Relaxed structures from a DFT study of these cases:
- a layer of atomic F on the stepped Ir(211) surface; 9.6 F atoms/nm²
- subsurface interstitial F under the stepped Ir(211) surface
- inward diffusion of F at the stepped Ir(211) surface
- outward diffusion of F at the stepped Ir(211) surface
- the transition state for diffusion of F into the stepped Ir(211) surface

They can include metastable forms, forms that only their symmetry keeps from distorting, and reference structures, such as a clean host or a free molecule. Many lattices were held, and may come from another functional. Learned potentials proposed many of the starting structures, and made any amorphous part.

A slab (7 F and 56 Ir atoms), relaxed in rev-vdW-DF2 with the first 16 atoms held:
63
Lattice="8.6346 0 0 -1.7269 8.4602 0 0 0 23.7" pbc="T T F"
Ir 4.317 1.762 5.5
Ir 6.044 3.878 5.5
Ir -0.864 5.993 5.5
Ir 0.864 8.108 5.5
Ir 6.908 1.41 6.288
Ir 0 3.525 6.288
Ir 1.727 5.64 6.288
Ir 3.454 7.755 6.288
Ir 0.864 1.058 7.076
Ir 2.59 3.173 7.076
Ir 4.317 5.288 7.076
Ir 6.044 7.403 7.076
Ir 3.454 0.705 7.865
Ir 5.181 2.82 7.865
Ir 6.908 4.935 7.865
Ir 0 7.05 7.865
Ir 6.063 0.337 8.625
Ir 7.792 2.455 8.628
Ir 0.883 4.567 8.626
Ir 2.607 6.68 8.628
Ir 1.737 2.105 9.432
Ir 3.466 4.222 9.432
Ir 5.195 6.333 9.428
Ir -1.712 8.449 9.428
Ir 4.325 1.756 10.195
Ir 6.052 3.862 10.213
Ir -0.854 5.985 10.202
Ir 0.88 8.103 10.213
Ir 6.913 1.405 10.968
Ir 0.004 3.524 10.977
Ir 1.729 5.636 10.977
Ir 3.459 7.751 10.968
Ir 0.863 1.054 11.774
Ir 2.595 3.169 11.764
Ir 4.321 5.289 11.774
Ir 6.048 7.399 11.763
Ir 3.444 0.687 12.562
Ir 5.195 2.832 12.561
Ir 6.912 4.937 12.6
Ir -0.001 7.045 12.6
Ir 6.08 0.323 13.346
Ir 7.789 2.455 13.426
Ir 0.884 4.565 13.37
Ir 2.606 6.682 13.425
Ir 1.761 2.101 14.128
Ir 3.474 4.199 14.128
Ir 5.195 6.328 14.121
Ir -1.708 8.449 14.122
Ir 4.327 1.755 14.812
Ir 6.016 3.87 14.892
Ir -0.862 5.991 14.878
Ir 0.865 8.137 14.892
Ir 6.892 1.333 15.64
Ir 3.525 7.785 15.639
Ir 0.101 3.516 15.653
Ir 1.755 5.543 15.653
F -1.282 6.334 16.741
F 2.31 0.015 16.793
F 5.628 4.08 16.793
F -0.329 2.003 17.025
F 3.152 6.266 17.025
F 5.9 0.47 17.301
F 0.872 4.575 17.301

A slab (7 F and 56 Ir atoms), relaxed in rev-vdW-DF2 with the first 16 atoms held:
63
Lattice="8.6346 0 0 -1.7269 8.4602 0 0 0 23.7" pbc="T T F"
Ir 4.317 1.762 5.5
Ir 6.044 3.878 5.5
Ir -0.864 5.993 5.5
Ir 0.864 8.108 5.5
Ir 6.908 1.41 6.288
Ir 0 3.525 6.288
Ir 1.727 5.64 6.288
Ir 3.454 7.755 6.288
Ir 0.864 1.058 7.076
Ir 2.59 3.173 7.076
Ir 4.317 5.288 7.076
Ir 6.044 7.403 7.076
Ir 3.454 0.705 7.865
Ir 5.181 2.82 7.865
Ir 6.908 4.935 7.865
Ir 0 7.05 7.865
Ir 6.06 0.336 8.625
Ir 7.791 2.451 8.626
Ir 0.883 4.571 8.625
Ir 2.609 6.683 8.632
Ir 1.74 2.103 9.428
Ir 3.464 4.222 9.432
Ir 5.19 6.336 9.432
Ir -1.712 8.45 9.428
Ir 4.33 1.762 10.211
Ir 6.055 3.869 10.195
Ir -0.86 5.98 10.211
Ir 0.876 8.097 10.206
Ir 6.913 1.405 10.967
Ir 0.006 3.521 10.967
Ir 1.727 5.637 10.979
Ir 3.458 7.756 10.979
Ir 0.868 1.054 11.771
Ir 2.59 3.168 11.767
Ir 4.321 5.285 11.772
Ir 6.049 7.404 11.766
Ir 3.449 0.695 12.603
Ir 5.176 2.81 12.559
Ir 6.916 4.942 12.559
Ir 0.009 7.057 12.603
Ir 6.064 0.341 13.365
Ir 7.801 2.444 13.408
Ir 0.879 4.566 13.365
Ir 2.609 6.683 13.438
Ir 1.746 2.104 14.12
Ir 3.485 4.218 14.127
Ir 5.199 6.318 14.127
Ir -1.712 8.444 14.12
Ir 6.034 3.886 14.834
Ir 4.331 1.789 14.871
Ir -0.887 5.974 14.871
Ir 0.861 8.11 14.901
Ir 6.916 1.362 15.644
Ir 0.049 3.527 15.644
Ir 1.744 5.524 15.652
Ir 3.571 7.762 15.652
F 3.944 2.201 16.741
F 7.267 6.27 16.741
F 0.534 8.376 16.791
F -0.272 1.985 17.025
F 3.13 6.257 17.036
F 6.029 0.384 17.296
F 0.83 4.591 17.296

A slab (7 F and 56 Ir atoms), relaxed in rev-vdW-DF2 with the first 16 atoms held:
63
Lattice="8.6346 0 0 -1.7269 8.4602 0 0 0 23.7" pbc="T T F"
Ir 4.317 1.762 5.5
Ir 6.044 3.878 5.5
Ir -0.864 5.993 5.5
Ir 0.864 8.108 5.5
Ir 6.908 1.41 6.288
Ir 0 3.525 6.288
Ir 1.727 5.64 6.288
Ir 3.454 7.755 6.288
Ir 0.864 1.058 7.076
Ir 2.59 3.173 7.076
Ir 4.317 5.288 7.076
Ir 6.044 7.403 7.076
Ir 3.454 0.705 7.865
Ir 5.181 2.82 7.865
Ir 6.908 4.935 7.865
Ir 0 7.05 7.865
Ir 6.064 0.333 8.627
Ir 7.792 2.453 8.626
Ir 0.887 4.566 8.624
Ir 2.611 6.68 8.63
Ir 1.741 2.105 9.427
Ir 3.468 4.221 9.439
Ir 5.193 6.332 9.428
Ir -1.711 8.448 9.428
Ir 4.325 1.751 10.197
Ir 6.055 3.869 10.215
Ir -0.854 5.984 10.193
Ir 0.874 8.099 10.218
Ir 6.908 1.409 10.966
Ir 0.006 3.526 10.971
Ir 1.73 5.636 10.98
Ir 3.458 7.747 10.982
Ir 0.86 1.058 11.767
Ir 2.593 3.179 11.781
Ir 4.308 5.287 11.801
Ir 6.044 7.398 11.761
Ir 3.443 0.7 12.565
Ir 5.204 2.82 12.557
Ir 6.906 4.934 12.563
Ir 0.011 7.053 12.559
Ir 6.085 0.306 13.365
Ir 7.797 2.447 13.407
Ir 0.902 4.565 13.368
Ir 2.605 6.687 13.438
Ir 1.744 2.107 14.115
Ir 3.531 4.155 14.148
Ir 5.209 6.332 14.149
Ir -1.7 8.433 14.126
Ir 4.345 1.732 14.823
Ir -0.86 5.996 14.82
Ir 6.061 3.884 14.877
Ir 0.838 8.129 14.893
Ir 6.91 1.345 15.631
Ir 0.042 3.551 15.639
Ir 3.481 7.794 15.65
Ir 1.593 5.697 15.689
F 3.139 4.319 16.231
F 2.144 0.079 16.765
F 5.824 4.199 16.801
F -0.262 1.982 16.991
F 2.627 6.73 17.223
F 6.049 0.417 17.302
F 0.593 4.646 17.316

A slab (7 F and 56 Ir atoms), relaxed in rev-vdW-DF2 with the first 16 atoms held:
63
Lattice="8.6346 0 0 -1.7269 8.4602 0 0 0 23.7" pbc="T T F"
Ir 4.317 1.762 5.5
Ir 6.044 3.878 5.5
Ir -0.864 5.993 5.5
Ir 0.864 8.108 5.5
Ir 6.908 1.41 6.288
Ir 0 3.525 6.288
Ir 1.727 5.64 6.288
Ir 3.454 7.755 6.288
Ir 0.864 1.058 7.076
Ir 2.59 3.173 7.076
Ir 4.317 5.288 7.076
Ir 6.044 7.403 7.076
Ir 3.454 0.705 7.865
Ir 5.181 2.82 7.865
Ir 6.908 4.935 7.865
Ir 0 7.05 7.865
Ir 6.068 0.336 8.621
Ir 7.796 2.453 8.625
Ir 0.884 4.563 8.625
Ir 2.6 6.686 8.631
Ir 1.744 2.107 9.439
Ir 3.467 4.224 9.414
Ir 5.187 6.329 9.407
Ir -1.712 8.448 9.432
Ir 4.323 1.758 10.203
Ir 6.038 3.868 10.209
Ir -0.858 5.983 10.205
Ir 0.876 8.096 10.228
Ir 6.914 1.413 10.966
Ir -0.004 3.524 10.979
Ir 1.726 5.634 10.968
Ir 3.457 7.756 10.96
Ir 6.039 7.402 11.744
Ir 0.876 1.053 11.772
Ir 2.591 3.169 11.781
Ir 4.323 5.29 11.759
Ir 3.454 0.694 12.598
Ir 5.196 2.845 12.56
Ir 6.923 4.954 12.606
Ir 0.014 7.06 12.603
Ir 2.597 6.7 13.317
Ir 6.066 0.325 13.394
Ir 7.775 2.467 13.355
Ir 0.891 4.559 13.436
Ir 3.465 4.201 14.134
Ir 5.21 6.347 14.117
Ir 6.909 8.423 14.103
Ir 1.792 2.089 14.161
Ir 4.363 1.776 14.829
Ir 6.023 3.908 14.878
Ir -0.826 6.008 14.878
Ir 1.833 5.721 15.584
Ir 3.353 7.717 15.574
Ir 6.954 1.428 15.663
Ir -0.001 3.397 15.685
Ir 0.906 0.96 16.206
F -0.717 7.092 16.62
F 5.484 4.368 16.71
F 6.283 0.073 17.105
F 1.238 4.356 17.061
F 2.266 6.977 17.208
F 7.464 2.679 17.343
F 1.73 0.943 17.911

A slab (7 F and 56 Ir atoms), relaxed in rev-vdW-DF2 with the first 16 atoms held:
63
Lattice="8.6346 0 0 -1.7269 8.4602 0 0 0 23.7" pbc="T T F"
Ir 4.317 1.762 5.5
Ir 6.044 3.878 5.5
Ir -0.864 5.993 5.5
Ir 0.864 8.108 5.5
Ir 6.908 1.41 6.288
Ir 0 3.525 6.288
Ir 1.727 5.64 6.288
Ir 3.454 7.755 6.288
Ir 0.864 1.058 7.076
Ir 2.59 3.173 7.076
Ir 4.317 5.288 7.076
Ir 6.044 7.403 7.076
Ir 3.454 0.705 7.865
Ir 5.181 2.82 7.865
Ir 6.908 4.935 7.865
Ir 0 7.05 7.865
Ir 6.064 0.342 8.624
Ir 7.787 2.454 8.629
Ir 0.88 4.566 8.615
Ir 2.606 6.683 8.615
Ir 1.739 2.11 9.421
Ir 3.457 4.23 9.436
Ir 5.188 6.334 9.418
Ir -1.718 8.454 9.434
Ir 4.324 1.756 10.203
Ir 6.047 3.87 10.214
Ir -0.856 5.993 10.2
Ir 0.872 8.098 10.212
Ir 6.914 1.405 10.989
Ir -0.001 3.521 10.976
Ir 1.727 5.637 10.97
Ir 3.458 7.754 10.964
Ir 0.887 1.074 11.745
Ir 6.033 7.388 11.747
Ir 2.592 3.17 11.767
Ir 4.316 5.3 11.778
Ir 0.02 7.024 12.531
Ir 3.434 0.695 12.556
Ir 5.184 2.835 12.571
Ir 6.893 4.943 12.578
Ir 6.051 0.334 13.343
Ir 7.769 2.499 13.389
Ir 0.897 4.555 13.364
Ir 2.603 6.686 13.417
F 0.043 0.056 13.917
Ir 3.475 4.213 14.146
Ir 1.789 2.133 14.174
Ir 5.189 6.33 14.151
Ir 4.317 1.751 14.847
Ir 6.014 3.886 14.913
Ir -0.849 5.912 14.88
Ir 0.933 8.147 14.94
Ir 6.895 1.382 15.601
Ir 0.027 3.528 15.62
Ir 1.716 5.585 15.646
Ir 3.503 7.812 15.629
Ir -1.42 8.111 15.868
F 5.629 4.22 16.806
F 3.118 6.277 17.033
F 8.071 2.269 17.179
F 5.881 0.363 17.312
F 0.86 4.62 17.296
F -1.367 7.917 17.735

A slab (7 F and 56 Ir atoms), relaxed in rev-vdW-DF2 with the first 16 atoms held:
63
Lattice="8.6346 0 0 -1.7269 8.4602 0 0 0 23.7" pbc="T T F"
Ir 4.317 1.762 5.5
Ir 6.044 3.878 5.5
Ir -0.864 5.993 5.5
Ir 0.864 8.108 5.5
Ir 6.908 1.41 6.288
Ir 0 3.525 6.288
Ir 1.727 5.64 6.288
Ir 3.454 7.755 6.288
Ir 0.864 1.058 7.076
Ir 2.59 3.173 7.076
Ir 4.317 5.288 7.076
Ir 6.044 7.403 7.076
Ir 3.454 0.705 7.865
Ir 5.181 2.82 7.865
Ir 6.908 4.935 7.865
Ir 0 7.05 7.865
Ir 6.039 0.302 8.568
Ir 7.816 2.483 8.568
Ir 0.881 4.577 8.639
Ir 2.597 6.681 8.642
Ir 3.456 4.229 9.437
Ir -1.666 8.41 9.404
Ir 1.735 2.113 9.452
Ir 5.183 6.337 9.454
Ir 4.327 1.777 10.222
Ir 6.033 3.871 10.249
Ir -0.862 5.979 10.224
Ir 0.875 8.113 10.247
Ir 6.986 1.348 10.68
Ir -0.023 3.516 11.008
Ir 1.71 5.654 11
Ir 3.455 7.78 11.014
Ir 0.848 1.08 11.823
Ir 2.524 3.201 11.78
Ir 4.276 5.351 11.792
Ir 6.034 7.4 11.808
Ir 3.465 0.712 12.62
F 6.515 1.71 12.584
Ir 4.944 3.027 12.625
Ir 6.901 4.894 12.625
Ir -0.009 7.07 12.604
Ir 0.923 4.606 13.458
Ir 2.534 6.651 13.478
Ir 6.009 0.033 13.661
Ir 8.031 2.558 13.699
Ir 1.848 2.123 14.233
Ir 3.44 4.265 14.249
Ir -1.714 8.432 14.179
Ir 5.262 6.252 14.261
Ir 4.417 1.718 14.877
Ir -0.87 5.991 14.89
Ir 0.843 8.161 14.944
Ir 6.06 3.83 14.965
Ir 6.962 1.322 15.707
Ir 1.674 5.677 15.745
Ir 0.192 3.642 15.814
Ir 3.428 7.509 15.811
F 2.145 0.044 16.826
F 5.719 4.025 16.894
F -0.392 2.155 17.152
F 4.698 8.392 17.213
F 0.745 4.703 17.499
F 2.6 6.604 17.475

A slab (7 F and 56 Ir atoms), relaxed in rev-vdW-DF2 with the first 16 atoms held:
63
Lattice="8.6346 0 0 -1.7269 8.4602 0 0 0 23.7" pbc="T T F"
Ir 4.317 1.762 5.5
Ir 6.044 3.878 5.5
Ir -0.864 5.993 5.5
Ir 0.864 8.108 5.5
Ir 6.908 1.41 6.288
Ir 0 3.525 6.288
Ir 1.727 5.64 6.288
Ir 3.454 7.755 6.288
Ir 0.864 1.058 7.076
Ir 2.59 3.173 7.076
Ir 4.317 5.288 7.076
Ir 6.044 7.403 7.076
Ir 3.454 0.705 7.865
Ir 5.181 2.82 7.865
Ir 6.908 4.935 7.865
Ir 0 7.05 7.865
Ir 6.058 0.341 8.619
Ir 7.788 2.447 8.622
Ir 0.887 4.564 8.623
Ir 2.61 6.678 8.627
Ir 1.742 2.108 9.437
Ir 5.186 6.337 9.434
Ir -1.716 8.452 9.425
Ir 3.472 4.213 9.454
Ir 4.326 1.749 10.214
Ir 6.069 3.882 10.181
Ir -0.852 5.992 10.184
Ir 0.883 8.111 10.199
Ir 6.911 1.393 10.955
Ir -0.017 3.52 10.973
Ir 1.73 5.634 10.973
Ir 3.453 7.771 10.975
Ir 0.862 1.049 11.764
Ir 2.61 3.163 11.772
Ir 4.298 5.301 11.784
Ir 6.032 7.404 11.769
Ir 6.936 4.982 12.508
Ir 3.435 0.694 12.565
F 5.483 3 12.637
Ir 0.005 7.037 12.578
Ir 6.074 0.321 13.349
Ir 7.855 2.418 13.406
Ir 0.883 4.557 13.359
Ir 2.597 6.689 13.419
Ir 1.755 2.097 14.118
Ir -1.702 8.438 14.131
Ir 3.444 4.157 14.176
Ir 5.169 6.322 14.154
Ir 5.926 3.813 14.742
Ir 4.309 1.76 14.791
Ir -0.782 6.016 14.891
Ir 0.847 8.126 14.909
Ir 6.848 1.395 15.602
Ir 0.032 3.526 15.641
Ir 1.709 5.582 15.628
Ir 3.483 7.801 15.633
Ir 6.06 5.534 16.465
F 2.218 0.069 16.798
F -0.391 2.037 17.051
F 3.081 6.257 17.062
F 5.936 0.46 17.289
F 0.824 4.596 17.299
F 5.875 5.616 18.327

A slab (7 F and 56 Ir atoms), relaxed in rev-vdW-DF2 with the first 16 atoms held:
63
Lattice="8.6346 0 0 -1.7269 8.4602 0 0 0 23.7" pbc="T T F"
Ir 4.317 1.762 5.5
Ir 6.044 3.878 5.5
Ir -0.864 5.993 5.5
Ir 0.864 8.108 5.5
Ir 6.908 1.41 6.288
Ir 0 3.525 6.288
Ir 1.727 5.64 6.288
Ir 3.454 7.755 6.288
Ir 0.864 1.058 7.076
Ir 2.59 3.173 7.076
Ir 4.317 5.288 7.076
Ir 6.044 7.403 7.076
Ir 3.454 0.705 7.865
Ir 5.181 2.82 7.865
Ir 6.908 4.935 7.865
Ir 0 7.05 7.865
Ir 6.085 0.319 8.634
Ir 7.771 2.422 8.585
Ir 2.635 6.707 8.585
Ir 0.869 4.578 8.653
Ir 5.202 6.326 9.447
Ir -1.704 8.443 9.447
Ir 1.738 2.124 9.452
Ir 3.447 4.217 9.452
Ir 4.368 1.721 10.168
Ir 5.995 3.882 10.226
Ir -0.835 5.97 10.237
Ir 0.849 8.155 10.226
Ir -0.207 3.4 10.855
Ir 1.807 5.868 10.855
Ir 6.895 1.357 10.999
Ir 3.503 7.778 10.999
Ir 0.872 1.084 11.801
Ir 2.854 2.957 11.796
Ir 4.292 5.273 11.801
Ir 6.07 7.381 11.801
F 1.268 4.252 12.009
Ir 3.478 0.615 12.644
Ir 5.274 2.814 12.644
Ir 6.948 4.92 12.644
Ir 0.023 7.013 12.644
Ir 6.084 0.32 13.45
Ir 7.817 2.469 13.456
Ir 2.598 6.652 13.456
Ir 0.848 4.595 13.971
Ir 1.785 2.098 14.203
Ir 3.481 4.176 14.203
Ir 5.199 6.318 14.155
Ir -1.697 8.447 14.155
Ir 4.34 1.744 14.902
Ir 6.046 3.868 14.959
Ir -0.963 6.073 14.979
Ir 0.872 8.108 14.959
Ir 6.938 1.373 15.715
Ir 3.496 7.733 15.715
Ir -0.062 3.299 15.898
Ir 1.938 5.746 15.897
F 5.615 4.299 16.829
F 0.365 8.444 16.829
F 5.116 8.161 16.971
F 1.296 4.23 17.183
F 7.574 2.333 17.485
F 2.684 6.917 17.485

A slab (7 F and 56 Ir atoms), relaxed in rev-vdW-DF2 with the first 16 atoms held:
63
Lattice="8.6346 0 0 -1.7269 8.4602 0 0 0 23.7" pbc="T T F"
Ir 4.317 1.762 5.5
Ir 6.044 3.878 5.5
Ir -0.864 5.993 5.5
Ir 0.864 8.108 5.5
Ir 6.908 1.41 6.288
Ir 0 3.525 6.288
Ir 1.727 5.64 6.288
Ir 3.454 7.755 6.288
Ir 0.864 1.058 7.076
Ir 2.59 3.173 7.076
Ir 4.317 5.288 7.076
Ir 6.044 7.403 7.076
Ir 3.454 0.705 7.865
Ir 5.181 2.82 7.865
Ir 6.908 4.935 7.865
Ir 0 7.05 7.865
Ir 6.062 0.347 8.637
Ir 7.781 2.452 8.64
Ir 0.858 4.534 8.571
Ir 2.632 6.71 8.57
Ir 0 0.001 9.433
Ir 3.514 4.18 9.407
Ir 1.73 2.11 9.454
Ir 5.189 6.341 9.451
Ir 4.318 1.748 10.227
Ir 6.055 3.873 10.232
Ir -0.856 6.005 10.228
Ir 0.853 8.104 10.242
Ir 1.803 5.575 10.69
Ir 6.892 1.42 10.993
Ir -0.003 3.549 11.022
Ir 3.431 7.744 11.003
Ir 0.82 1.12 11.785
Ir 2.586 3.168 11.812
Ir 4.319 5.302 11.819
Ir 5.973 7.436 11.773
Ir 3.445 0.654 12.631
Ir 5.186 2.846 12.608
F 1.344 5.951 12.607
Ir -0.246 7.243 12.581
Ir 6.947 4.956 12.666
Ir 6.105 0.385 13.452
Ir 7.728 2.424 13.471
Ir 0.837 4.271 13.677
Ir 2.891 6.779 13.679
Ir 8.623 0.035 14.228
Ir 3.471 4.195 14.184
Ir 5.311 6.35 14.238
Ir 1.805 2.009 14.265
Ir 4.307 1.75 14.894
Ir -0.777 5.977 14.908
Ir 0.92 8.066 14.912
Ir 6.025 3.916 14.95
Ir 6.861 1.44 15.724
Ir 1.889 5.509 15.704
Ir -0.022 3.265 15.814
Ir 3.633 7.879 15.821
F -0.052 7.051 16.659
F 5.61 4.264 16.834
F 1.252 4.166 17.203
F 3.099 6.391 17.184
F 5.86 0.478 17.508
F 7.794 2.342 17.475

A slab (7 F and 56 Ir atoms), relaxed in rev-vdW-DF2 with the first 16 atoms held:
63
Lattice="8.6346 0 0 -1.7269 8.4602 0 0 0 23.7" pbc="T T F"
Ir 4.317 1.762 5.5
Ir 6.044 3.878 5.5
Ir -0.864 5.993 5.5
Ir 0.864 8.108 5.5
Ir 6.908 1.41 6.288
Ir 0 3.525 6.288
Ir 1.727 5.64 6.288
Ir 3.454 7.755 6.288
Ir 0.864 1.058 7.076
Ir 2.59 3.173 7.076
Ir 4.317 5.288 7.076
Ir 6.044 7.403 7.076
Ir 3.454 0.705 7.865
Ir 5.181 2.82 7.865
Ir 6.908 4.935 7.865
Ir 0 7.05 7.865
Ir 6.065 0.333 8.625
Ir 7.781 2.456 8.631
Ir 0.887 4.566 8.621
Ir 2.615 6.683 8.624
Ir 1.734 2.099 9.406
Ir 3.469 4.217 9.431
Ir 5.198 6.338 9.439
Ir -1.713 8.454 9.414
Ir 4.322 1.752 10.206
Ir 6.057 3.866 10.227
Ir -0.858 5.988 10.203
Ir 0.857 8.098 10.21
Ir 6.908 1.404 10.968
Ir 0.003 3.526 10.96
Ir 1.733 5.644 10.965
Ir 3.45 7.754 10.979
Ir 2.585 3.173 11.744
Ir 0.87 1.06 11.759
Ir 4.33 5.283 11.77
Ir 6.045 7.399 11.782
Ir 3.468 0.724 12.606
Ir 5.194 2.829 12.603
Ir 6.907 4.924 12.599
Ir 0.014 7.075 12.561
Ir 7.777 2.47 13.317
Ir 6.072 0.329 13.437
Ir 0.886 4.556 13.394
Ir 2.595 6.697 13.354
Ir 1.754 2.117 14.117
Ir 3.455 4.193 14.101
Ir -1.715 8.432 14.134
Ir 5.245 6.319 14.16
Ir -0.818 6.006 14.829
Ir 4.354 1.778 14.878
Ir 0.842 8.136 14.879
Ir 7.011 1.494 15.584
Ir -0.102 3.487 15.574
Ir 1.777 5.658 15.664
Ir 3.453 7.626 15.685
Ir 4.36 5.187 16.205
F 4.451 2.863 16.622
F 2.034 0.138 16.712
F 6.415 0.129 17.061
F 1.109 4.298 17.101
F 7.448 2.748 17.209
F 2.283 6.908 17.344
F 5.244 5.161 17.88

A slab (7 F and 56 Ir atoms), relaxed in rev-vdW-DF2 with the first 16 atoms held:
63
Lattice="8.6346 0 0 -1.7269 8.4602 0 0 0 23.7" pbc="T T F"
Ir 4.317 1.762 5.5
Ir 6.044 3.878 5.5
Ir -0.864 5.993 5.5
Ir 0.864 8.108 5.5
Ir 6.908 1.41 6.288
Ir 0 3.525 6.288
Ir 1.727 5.64 6.288
Ir 3.454 7.755 6.288
Ir 0.864 1.058 7.076
Ir 2.59 3.173 7.076
Ir 4.317 5.288 7.076
Ir 6.044 7.403 7.076
Ir 3.454 0.705 7.865
Ir 5.181 2.82 7.865
Ir 6.908 4.935 7.865
Ir 0 7.05 7.865
Ir 6.065 0.341 8.632
Ir 7.79 2.452 8.629
Ir 0.881 4.565 8.628
Ir 2.613 6.688 8.62
Ir 1.739 2.106 9.443
Ir 3.467 4.223 9.42
Ir 5.19 6.351 9.419
Ir -1.717 8.452 9.431
Ir 4.322 1.752 10.204
Ir 6.05 3.87 10.204
Ir -0.858 5.991 10.207
Ir 0.871 8.113 10.2
Ir 6.919 1.412 10.98
Ir 0.008 3.516 10.975
Ir 1.733 5.643 10.965
Ir 3.457 7.745 10.983
Ir 4.318 5.278 11.746
Ir 0.88 1.066 11.805
Ir 2.59 3.163 11.804
Ir 6.055 7.415 11.797
Ir 3.439 0.723 12.549
Ir 5.18 2.83 12.562
Ir 6.902 4.926 12.598
Ir -0.012 7.031 12.555
Ir 2.605 6.725 13.321
Ir 6.06 0.35 13.423
Ir 7.811 2.433 13.357
Ir 0.88 4.569 13.361
Ir 3.449 4.174 14.125
Ir 5.173 6.321 14.124
Ir 6.911 8.413 14.125
Ir 0.882 8.089 14.815
Ir 4.252 1.76 14.85
Ir 6.033 3.876 14.874
Ir -0.872 5.974 14.881
Ir 6.918 1.515 15.635
Ir 0.146 3.451 15.561
Ir 1.768 5.592 15.584
Ir 3.367 7.718 15.631
F 1.164 0.506 16.013
Ir 2.506 3.196 16.229
F 5.484 4.134 16.742
F -1.171 6.294 16.778
F 6.458 0.012 17.035
F 7.876 2.495 17.239
F 2.499 6.662 17.268
F 2.876 2.422 17.91

A slab (7 F and 56 Ir atoms), relaxed in rev-vdW-DF2 with the first 16 atoms held:
63
Lattice="8.6346 0 0 -1.7269 8.4602 0 0 0 23.7" pbc="T T F"
Ir 4.317 1.762 5.5
Ir 6.044 3.878 5.5
Ir -0.864 5.993 5.5
Ir 0.864 8.108 5.5
Ir 6.908 1.41 6.288
Ir 0 3.525 6.288
Ir 1.727 5.64 6.288
Ir 3.454 7.755 6.288
Ir 0.864 1.058 7.076
Ir 2.59 3.173 7.076
Ir 4.317 5.288 7.076
Ir 6.044 7.403 7.076
Ir 3.454 0.705 7.865
Ir 5.181 2.82 7.865
Ir 6.908 4.935 7.865
Ir 0 7.05 7.865
Ir 6.061 0.34 8.631
Ir 7.789 2.449 8.623
Ir 0.882 4.567 8.629
Ir 2.611 6.691 8.617
Ir 1.743 2.102 9.438
Ir 3.465 4.222 9.419
Ir 5.183 6.347 9.413
Ir -1.717 8.447 9.425
Ir 4.326 1.755 10.198
Ir 6.056 3.878 10.213
Ir -0.855 5.993 10.203
Ir 0.868 8.111 10.221
Ir 6.916 1.414 10.973
Ir 0.013 3.512 10.968
Ir 1.734 5.644 10.965
Ir 3.455 7.747 10.982
Ir 4.312 5.277 11.745
Ir 0.874 1.066 11.805
Ir 2.586 3.159 11.804
Ir 6.062 7.403 11.77
Ir 3.426 0.72 12.607
Ir 5.17 2.821 12.558
Ir 6.908 4.927 12.569
Ir 0.011 7.081 12.593
Ir 7.784 2.449 13.336
Ir 0.904 4.55 13.34
Ir 2.622 6.707 13.32
Ir 6.047 0.349 13.4
Ir 3.471 4.165 14.129
Ir 5.208 6.313 14.116
Ir 6.818 8.402 14.089
Ir 4.302 1.785 14.882
Ir 6.067 3.898 14.883
Ir -0.828 5.948 14.857
Ir 0.984 8.047 14.976
F 1.133 0.932 15.459
Ir 6.911 1.502 15.625
Ir 0.122 3.51 15.558
Ir 1.753 5.548 15.593
Ir 3.475 7.662 15.64
Ir 2.552 3.195 16.254
F 5.555 4.197 16.767
F 0.876 8.129 16.946
F 4.867 8.377 17.01
F 7.904 2.442 17.215
F 2.825 6.407 17.214
F 2.853 2.62 18.021

A slab (7 F and 56 Ir atoms), relaxed in rev-vdW-DF2 with the first 16 atoms held:
63
Lattice="8.6346 0 0 -1.7269 8.4602 0 0 0 23.7" pbc="T T F"
Ir 4.317 1.762 5.5
Ir 6.044 3.878 5.5
Ir -0.864 5.993 5.5
Ir 0.864 8.108 5.5
Ir 6.908 1.41 6.288
Ir 0 3.525 6.288
Ir 1.727 5.64 6.288
Ir 3.454 7.755 6.288
Ir 0.864 1.058 7.076
Ir 2.59 3.173 7.076
Ir 4.317 5.288 7.076
Ir 6.044 7.403 7.076
Ir 3.454 0.705 7.865
Ir 5.181 2.82 7.865
Ir 6.908 4.935 7.865
Ir 0 7.05 7.865
Ir 6.066 0.336 8.629
Ir 7.791 2.456 8.624
Ir 0.886 4.572 8.624
Ir 2.608 6.68 8.62
Ir 1.738 2.106 9.426
Ir 3.454 4.221 9.427
Ir 5.189 6.33 9.424
Ir -1.714 8.447 9.442
Ir 4.325 1.756 10.2
Ir 6.045 3.873 10.222
Ir -0.851 5.995 10.2
Ir 0.871 8.103 10.211
Ir 6.921 1.404 10.97
Ir 0.007 3.524 10.966
Ir 1.741 5.65 10.988
Ir 3.458 7.751 10.966
Ir 0.864 1.037 11.8
Ir 2.6 3.166 11.758
Ir 4.318 5.304 11.777
Ir 6.051 7.407 11.811
Ir 3.44 0.69 12.578
Ir 5.189 2.833 12.58
Ir 6.912 4.934 12.55
Ir -0.023 7.053 12.552
Ir 6.071 0.338 13.331
Ir 7.816 2.449 13.306
Ir 0.895 4.558 13.377
Ir 2.584 6.701 13.413
Ir 1.777 2.111 14.088
Ir 3.456 4.238 14.123
Ir 5.187 6.375 14.155
Ir 4.337 1.754 14.846
Ir -0.862 5.994 14.819
Ir 6.042 3.887 14.88
Ir 0.832 8.125 14.851
Ir 6.967 1.408 15.486
Ir -0.023 3.421 15.591
Ir 1.629 5.652 15.679
Ir 3.621 7.836 15.692
Ir 6.278 7.673 16.017
F -0.475 8.424 16.556
F 1.607 3.605 16.791
F 5.681 4.3 16.758
F 3.347 6.082 16.831
F 7.739 2.419 17.226
F 4.733 0.175 17.376
F 0.805 6.085 17.386
